formula, symmetry, method, remark, result
VAl2, I4/mmm, PET-OMat-S (machine-learned potential), not the ground state, volume 15 Å³/atom
tetragonal Co2BeSi, "P4/mmm, tetragonal", LDA, -, energy of formation -0.6 eV/atom